According to DFT (r2SCAN), orthorhombic Sn3TiO5 [Pmc21, no. 26] has a shear elastic modulus of 34 GPa and a modulus of elasticity of 80 GPa.
At the DFT (r2SCAN) level, the (21-30) face of hexagonal CuTiHf [P63/mmc, no. 194] shows a surface formation energy of 1.9 J/m2.
At the DFT (r2SCAN) level, trigonal Si5O25As6 [P-31c, no. 163] shows a magnetization M of 0.0 μB/atom.
At the DFT (r2SCAN) level, orthorhombic Pt3Ni5 [Immm, no. 71] shows a density of 14.58 g/cc, an E_compound − E_competing phases of 6 meV atom⁻¹, a crystal binding energy relative to isolated atoms of 5.14 eV atom⁻¹ and a density of states at the Fermi level of 1.02 per eV per atom.